Computed values

When a Zn atom occupying a C lattice site in 4H-carborundum [P63mc] (4H polytype, hexagonal (h) C site, charge -1, 1 unpaired electron, no free-carrier scattering, 1e20 defects/cm³) is calculated with r2SCAN + T-matrix and Boltzmann transport (remark: this method missed its lab check on dopants that give free carriers; leaves out scattering by the defect's spin or reorientation; rough, as its electronic state depends on the k-points), the mode-averaged phonon scattering rate at 2 THz due solely to defect-induced mass disorder is 0.29 ns⁻¹, the mode-averaged phonon scattering rate at 3 THz due solely to defect-induced mass disorder is 1.8 ns⁻¹, the mode-averaged phonon scattering rate at 4 THz due solely to defect-induced mass disorder is 7.8 ns⁻¹, the mode-averaged phonon scattering rate at 6 THz due solely to defect-induced mass disorder is 120 ns⁻¹, the mode-averaged phonon scattering rate at 8 THz due solely to defect-induced mass disorder is 120 ns⁻¹ and the mode-averaged phonon scattering rate at 12 THz due solely to defect-induced mass disorder is 57 ns⁻¹. We ran PBEsol (partly with r2SCAN force constants) + T-matrix and Boltzmann transport on Se on Ge's site in diamond-cubic Ge [Fd-3m] (charge +1, 1 unpaired electron, no free-carrier scattering, 1e20 defects/cm³) (remark: the same calculation in r2SCAN missed its lab check on dopants that give free carriers; leaves out scattering by the defect's spin or reorientation; from a small supercell, whose images affect the defect strongly; the host's gap nearly or wholly closes in this functional; sensitive to a small gap between the defect's levels) and found that its mode-averaged phonon scattering rate at 0.5 THz due solely to defect-induced mass disorder is 0.00011 ns⁻¹, its mode-averaged phonon scattering rate at 1 THz due solely to defect-induced mass disorder is 0.0021 ns⁻¹, its mode-averaged phonon scattering rate at 1.5 THz due solely to defect-induced mass disorder is 0.020 ns⁻¹, its mode-averaged phonon scattering rate at 2 THz due solely to defect-induced mass disorder is 0.17 ns⁻¹, its mode-averaged phonon scattering rate at 3 THz due solely to defect-induced mass disorder is 0.25 ns⁻¹ and its mode-averaged phonon scattering rate at 4 THz due solely to defect-induced mass disorder is 0.065 ns⁻¹. When S on As's site in zinc-blende GaAs [F-43m] (charge +1, no free-carrier scattering, 1e20 defects/cm³) is calculated with HSE06 (partly with r2SCAN force constants) + T-matrix and Boltzmann transport (remark: the same calculation in r2SCAN missed its lab check on dopants that give free carriers), the mode-averaged phonon scattering rate at 0.5 THz due solely to defect-induced mass disorder is 0.0038 ns⁻¹, the mode-averaged phonon scattering rate at 1 THz due solely to defect-induced mass disorder is 0.066 ns⁻¹, the mode-averaged phonon scattering rate at 1.5 THz due solely to defect-induced mass disorder is 0.40 ns⁻¹, the mode-averaged phonon scattering rate at 2 THz due solely to defect-induced mass disorder is 2.3 ns⁻¹, the mode-averaged phonon scattering rate at 3 THz due solely to defect-induced mass disorder is 10 ns⁻¹ and the mode-averaged phonon scattering rate at 4 THz due solely to defect-induced mass disorder is 3.1 ns⁻¹. We ran HSE06 (partly with r2SCAN force constants) + T-matrix and Boltzmann transport on a Cu atom occupying a B lattice site in c-boron nitride (charge -2, no free-carrier scattering, 1e20 defects/cm³) (remark: the same calculation in r2SCAN missed its lab check on dopants that give free carriers; from a small supercell, whose images affect the defect strongly) and found that its mode-averaged phonon scattering rate at 3 THz due solely to defect-induced mass disorder is 0.46 ns⁻¹, its mode-averaged phonon scattering rate at 4 THz due solely to defect-induced mass disorder is 1.8 ns⁻¹, its mode-averaged phonon scattering rate at 6 THz due solely to defect-induced mass disorder is 18 ns⁻¹, its mode-averaged phonon scattering rate at 8 THz due solely to defect-induced mass disorder is 210 ns⁻¹, its mode-averaged phonon scattering rate at 12 THz due solely to defect-induced mass disorder is 140 ns⁻¹ and its mode-averaged phonon scattering rate at 16 THz due solely to defect-induced mass disorder is 68 ns⁻¹. We ran PBEsol (partly with r2SCAN force constants) + T-matrix and Boltzmann transport on Ge at a substitutional site in diamond cubic elemental silicon [Fd-3m] (neutral, 1e20 defects/cm³) (remark: the same calculation in r2SCAN missed its lab check) and found that its mode-averaged phonon scattering rate at 1 THz due solely to defect-induced mass disorder is 0.090 ns⁻¹, its mode-averaged phonon scattering rate at 1.5 THz due solely to defect-induced mass disorder is 0.57 ns⁻¹, its mode-averaged phonon scattering rate at 2 THz due solely to defect-induced mass disorder is 2.7 ns⁻¹, its mode-averaged phonon scattering rate at 3 THz due solely to defect-induced mass disorder is 76 ns⁻¹, its mode-averaged phonon scattering rate at 4 THz due solely to defect-induced mass disorder is 51 ns⁻¹ and its mode-averaged phonon scattering rate at 6 THz due solely to defect-induced mass disorder is 33 ns⁻¹. We ran PBEsol (partly with r2SCAN force constants) + T-matrix and Boltzmann transport on Si on In's site in ZnInGaO4 [R3m] (ordered model, charge +1, no free-carrier scattering, 1e20 defects/cm³) (remark: the same calculation in r2SCAN missed its lab check on dopants that give free carriers; the real, disordered material conducts heat much less well) and found that its mode-averaged phonon scattering rate at 0.5 THz due solely to defect-induced mass disorder is 0.0092 ns⁻¹, its mode-averaged phonon scattering rate at 1 THz due solely to defect-induced mass disorder is 0.13 ns⁻¹, its mode-averaged phonon scattering rate at 1.5 THz due solely to defect-induced mass disorder is 0.70 ns⁻¹, its mode-averaged phonon scattering rate at 2 THz due solely to defect-induced mass disorder is 1.4 ns⁻¹, its mode-averaged phonon scattering rate at 3 THz due solely to defect-induced mass disorder is 10 ns⁻¹ and its mode-averaged phonon scattering rate at 4 THz due solely to defect-induced mass disorder is 25 ns⁻¹. We ran HSE06 (partly with r2SCAN force constants) + T-matrix and Boltzmann transport on an Au atom occupying a Zn lattice site in zincite (zinc monoxide) (charge -1, Au relaxed off the site, no free-carrier scattering, 1e20 defects/cm³) (remark: the same calculation in r2SCAN missed its lab check on dopants that give free carriers; the longest shear waves are probably too slow) and found that its mode-averaged phonon scattering rate at 0.5 THz due solely to defect-induced mass disorder is 0.047 ns⁻¹ and its mode-averaged phonon scattering rate at 1 THz due solely to defect-induced mass disorder is 0.93 ns⁻¹. When a Mo atom occupying an In lattice site in cubic indium monophosphide [F-43m] (charge +1, 2 unpaired electrons, no free-carrier scattering, 1e20 defects/cm³) is calculated with PBEsol (partly with r2SCAN force constants) + T-matrix and Boltzmann transport (remark: the same calculation in r2SCAN missed its lab check on dopants that give free carriers; leaves out scattering by the defect's spin or reorientation), the mode-averaged phonon scattering rate at 0.5 THz due solely to defect-induced mass disorder is 0.0016 ns⁻¹, the mode-averaged phonon scattering rate at 1 THz due solely to defect-induced mass disorder is 0.039 ns⁻¹, the mode-averaged phonon scattering rate at 1.5 THz due solely to defect-induced mass disorder is 0.49 ns⁻¹, the mode-averaged phonon scattering rate at 2 THz due solely to defect-induced mass disorder is 3.4 ns⁻¹ and the mode-averaged phonon scattering rate at 3 THz due solely to defect-induced mass disorder is 0.77 ns⁻¹. When Si on As's site in cubic BAs [F-43m] (charge -1, no free-carrier scattering, 1e20 defects/cm³) is calculated with HSE06 (partly with r2SCAN force constants) + T-matrix and Boltzmann transport (remark: the same calculation in r2SCAN missed its lab check on dopants that give free carriers), the mode-averaged phonon scattering rate at 1.5 THz due solely to defect-induced mass disorder is 0.079 ns⁻¹, the mode-averaged phonon scattering rate at 2 THz due solely to defect-induced mass disorder is 0.25 ns⁻¹, the mode-averaged phonon scattering rate at 3 THz due solely to defect-induced mass disorder is 1.3 ns⁻¹, the mode-averaged phonon scattering rate at 4 THz due solely to defect-induced mass disorder is 4.6 ns⁻¹, the mode-averaged phonon scattering rate at 6 THz due solely to defect-induced mass disorder is 31 ns⁻¹ and the mode-averaged phonon scattering rate at 8 THz due solely to defect-induced mass disorder is 55 ns⁻¹. We ran r2SCAN + T-matrix and Boltzmann transport on C on N's site in beta-Si3N4 [P63/m] (2c (on the threefold axis) N site, neutral, 1 unpaired electron, 1e20 defects/cm³) (remark: this method missed its lab check; leaves out scattering by the defect's spin or reorientation; this method makes the pure crystal's conductivity far too high) and found that its mode-averaged phonon scattering rate at 2 THz due solely to defect-induced mass disorder is 0.00063 ns⁻¹, its mode-averaged phonon scattering rate at 3 THz due solely to defect-induced mass disorder is 0.0043 ns⁻¹, its mode-averaged phonon scattering rate at 4 THz due solely to defect-induced mass disorder is 0.0088 ns⁻¹, its mode-averaged phonon scattering rate at 6 THz due solely to defect-induced mass disorder is 0.064 ns⁻¹, its mode-averaged phonon scattering rate at 8 THz due solely to defect-induced mass disorder is 0.34 ns⁻¹ and its mode-averaged phonon scattering rate at 12 THz due solely to defect-induced mass disorder is 2.9 ns⁻¹. We ran r2SCAN + T-matrix and Boltzmann transport on N on O's site in α-Al2O3 [R-3c] (neutral, 1 unpaired electron, 1e20 defects/cm³) (remark: this method missed its lab check; leaves out scattering by the defect's spin or reorientation) and found that its mode-averaged phonon scattering rate at 2 THz due solely to defect-induced mass disorder is 0.00037 ns⁻¹, its mode-averaged phonon scattering rate at 3 THz due solely to defect-induced mass disorder is 0.0018 ns⁻¹, its mode-averaged phonon scattering rate at 4 THz due solely to defect-induced mass disorder is 0.0058 ns⁻¹, its mode-averaged phonon scattering rate at 6 THz due solely to defect-induced mass disorder is 0.030 ns⁻¹, its mode-averaged phonon scattering rate at 8 THz due solely to defect-induced mass disorder is 0.075 ns⁻¹ and its mode-averaged phonon scattering rate at 12 THz due solely to defect-induced mass disorder is 2.1 ns⁻¹. When a Cr atom occupying a B lattice site in zinc-blende boron monophosphide (neutral, 3 unpaired electrons, 1e20 defects/cm³) is calculated with HSE06 (partly with r2SCAN force constants) + T-matrix and Boltzmann transport (remark: the same calculation in r2SCAN missed its lab check; leaves out scattering by the defect's spin or reorientation; rough, as its electronic state depends on the k-points; rough, as an atom is too loosely held to be harmonic), the mode-averaged phonon scattering rate at 1.5 THz due solely to defect-induced mass disorder is 0.063 ns⁻¹, the mode-averaged phonon scattering rate at 2 THz due solely to defect-induced mass disorder is 0.22 ns⁻¹, the mode-averaged phonon scattering rate at 3 THz due solely to defect-induced mass disorder is 1.4 ns⁻¹, the mode-averaged phonon scattering rate at 4 THz due solely to defect-induced mass disorder is 6.6 ns⁻¹, the mode-averaged phonon scattering rate at 6 THz due solely to defect-induced mass disorder is 120 ns⁻¹ and the mode-averaged phonon scattering rate at 8 THz due solely to defect-induced mass disorder is 81 ns⁻¹. When As on O's site in β-Ga2O3 [C2/m] (threefold (two tetrahedral Ga neighbors) O site, charge -1, As relaxed off the site, no free-carrier scattering, 1e20 defects/cm³) is calculated with HSE06 (partly with r2SCAN force constants) + T-matrix and Boltzmann transport (remark: the same calculation in r2SCAN missed its lab check on dopants that give free carriers; the longest shear waves are probably too slow), the mode-averaged phonon scattering rate at 1 THz due solely to defect-induced mass disorder is 0.057 ns⁻¹. We ran HSE06 (partly with r2SCAN force constants) + T-matrix and Boltzmann transport on a P atom occupying an O lattice site in wurtzite beryllium monoxide (neutral, 1 unpaired electron, 1e20 defects/cm³) (remark: the same calculation in r2SCAN missed its lab check; leaves out scattering by the defect's spin or reorientation; the change in the bonds probably reaches beyond the atoms calculated; from a small supercell, whose images affect the defect strongly) and found that its mode-averaged phonon scattering rate at 3 THz due solely to defect-induced mass disorder is 0.14 ns⁻¹, its mode-averaged phonon scattering rate at 4 THz due solely to defect-induced mass disorder is 0.50 ns⁻¹, its mode-averaged phonon scattering rate at 6 THz due solely to defect-induced mass disorder is 3.5 ns⁻¹, its mode-averaged phonon scattering rate at 8 THz due solely to defect-induced mass disorder is 20 ns⁻¹, its mode-averaged phonon scattering rate at 12 THz due solely to defect-induced mass disorder is 40 ns⁻¹ and its mode-averaged phonon scattering rate at 16 THz due solely to defect-induced mass disorder is 41 ns⁻¹. We ran PBEsol (partly with r2SCAN force constants) + T-matrix and Boltzmann transport on a B atom occupying an Al lattice site in wurtzite aluminium nitride (neutral, 1e20 defects/cm³) (remark: the same calculation in r2SCAN missed its lab check) and found that its mode-averaged phonon scattering rate at 2 THz due solely to defect-induced mass disorder is 0.045 ns⁻¹, its mode-averaged phonon scattering rate at 3 THz due solely to defect-induced mass disorder is 0.22 ns⁻¹, its mode-averaged phonon scattering rate at 4 THz due solely to defect-induced mass disorder is 0.69 ns⁻¹, its mode-averaged phonon scattering rate at 6 THz due solely to defect-induced mass disorder is 3.7 ns⁻¹, its mode-averaged phonon scattering rate at 8 THz due solely to defect-induced mass disorder is 21 ns⁻¹ and its mode-averaged phonon scattering rate at 12 THz due solely to defect-induced mass disorder is 70 ns⁻¹. We ran r2SCAN + T-matrix and Boltzmann transport on Cl on O's site in bixbyite In2O3 [Ia-3] (charge +1, no free-carrier scattering, 1e20 defects/cm³) (remark: this method missed its lab check on dopants that give free carriers) and found that its mode-averaged phonon scattering rate at 0.5 THz due solely to defect-induced mass disorder is 0.00044 ns⁻¹, its mode-averaged phonon scattering rate at 1 THz due solely to defect-induced mass disorder is 0.0069 ns⁻¹, its mode-averaged phonon scattering rate at 1.5 THz due solely to defect-induced mass disorder is 0.035 ns⁻¹, its mode-averaged phonon scattering rate at 2 THz due solely to defect-induced mass disorder is 0.11 ns⁻¹, its mode-averaged phonon scattering rate at 3 THz due solely to defect-induced mass disorder is 0.42 ns⁻¹ and its mode-averaged phonon scattering rate at 4 THz due solely to defect-induced mass disorder is 0.56 ns⁻¹. When a Fe atom occupying a Ge lattice site in zinc-blende GeSi (ordered model, charge -1, 1 unpaired electron, no free-carrier scattering, 1e20 defects/cm³) is calculated with r2SCAN + T-matrix and Boltzmann transport (remark: this method missed its lab check on dopants that give free carriers; leaves out scattering by the defect's spin or reorientation; rough, as its electronic state depends on the k-points; the real, disordered material conducts heat much less well), the mode-averaged phonon scattering rate at 0.5 THz due solely to defect-induced mass disorder is 0.00052 ns⁻¹, the mode-averaged phonon scattering rate at 1 THz due solely to defect-induced mass disorder is 0.0087 ns⁻¹, the mode-averaged phonon scattering rate at 1.5 THz due solely to defect-induced mass disorder is 0.049 ns⁻¹, the mode-averaged phonon scattering rate at 2 THz due solely to defect-induced mass disorder is 0.20 ns⁻¹, the mode-averaged phonon scattering rate at 3 THz due solely to defect-induced mass disorder is 2.6 ns⁻¹ and the mode-averaged phonon scattering rate at 4 THz due solely to defect-induced mass disorder is 6.7 ns⁻¹. We ran PBEsol (partly with r2SCAN force constants) + T-matrix and Boltzmann transport on Br at a substitutional site in cubic carbon (C) [Fd-3m] (charge +1, no free-carrier scattering, 1e20 defects/cm³) (remark: the same calculation in r2SCAN missed its lab check on dopants that give free carriers; from a small supercell, whose images affect the defect strongly; the force constants are rough) and found that its mode-averaged phonon scattering rate at 4 THz due solely to defect-induced mass disorder is 2.1 ns⁻¹, its mode-averaged phonon scattering rate at 6 THz due solely to defect-induced mass disorder is 21 ns⁻¹, its mode-averaged phonon scattering rate at 8 THz due solely to defect-induced mass disorder is 260 ns⁻¹, its mode-averaged phonon scattering rate at 12 THz due solely to defect-induced mass disorder is 170 ns⁻¹, its mode-averaged phonon scattering rate at 16 THz due solely to defect-induced mass disorder is 68 ns⁻¹ and its mode-averaged phonon scattering rate at 24 THz due solely to defect-induced mass disorder is 79 ns⁻¹. We ran r2SCAN + T-matrix and Boltzmann transport on a Te atom occupying a Sb lattice site in B3 aluminium antimonide (charge +1, no free-carrier scattering, 1e20 defects/cm³) (remark: this method missed its lab check on dopants that give free carriers) and found that its mode-averaged phonon scattering rate at 0.5 THz due solely to defect-induced mass disorder is 0.00016 ns⁻¹, its mode-averaged phonon scattering rate at 1 THz due solely to defect-induced mass disorder is 0.0034 ns⁻¹, its mode-averaged phonon scattering rate at 1.5 THz due solely to defect-induced mass disorder is 0.038 ns⁻¹, its mode-averaged phonon scattering rate at 2 THz due solely to defect-induced mass disorder is 0.21 ns⁻¹ and its mode-averaged phonon scattering rate at 3 THz due solely to defect-induced mass disorder is 0.27 ns⁻¹. When As on Ga's site in wurtzite GaN [P63mc] (neutral, 1e20 defects/cm³) is calculated with HSE06 (partly with r2SCAN force constants) + T-matrix and Boltzmann transport (remark: the same calculation in r2SCAN missed its lab check), the mode-averaged phonon scattering rate at 1 THz due solely to defect-induced mass disorder is 0.00024 ns⁻¹, the mode-averaged phonon scattering rate at 1.5 THz due solely to defect-induced mass disorder is 0.0013 ns⁻¹, the mode-averaged phonon scattering rate at 2 THz due solely to defect-induced mass disorder is 0.0044 ns⁻¹, the mode-averaged phonon scattering rate at 3 THz due solely to defect-induced mass disorder is 0.029 ns⁻¹, the mode-averaged phonon scattering rate at 4 THz due solely to defect-induced mass disorder is 0.17 ns⁻¹ and the mode-averaged phonon scattering rate at 6 THz due solely to defect-induced mass disorder is 0.74 ns⁻¹. When a La atom occupying a Hf lattice site in baddeleyite-type hafnium(IV) oxide (charge -1, no free-carrier scattering, 1e20 defects/cm³) is calculated with PBEsol (partly with r2SCAN force constants) + T-matrix and Boltzmann transport (remark: the same calculation in r2SCAN missed its lab check on dopants that give free carriers; the host's anharmonic force constants fit less well than usual), the mode-averaged phonon scattering rate at 1.5 THz due solely to defect-induced mass disorder is 0.064 ns⁻¹, the mode-averaged phonon scattering rate at 2 THz due solely to defect-induced mass disorder is 0.23 ns⁻¹, the mode-averaged phonon scattering rate at 3 THz due solely to defect-induced mass disorder is 1.8 ns⁻¹, the mode-averaged phonon scattering rate at 4 THz due solely to defect-induced mass disorder is 7.2 ns⁻¹, the mode-averaged phonon scattering rate at 6 THz due solely to defect-induced mass disorder is 12 ns⁻¹ and the mode-averaged phonon scattering rate at 8 THz due solely to defect-induced mass disorder is 7.6 ns⁻¹.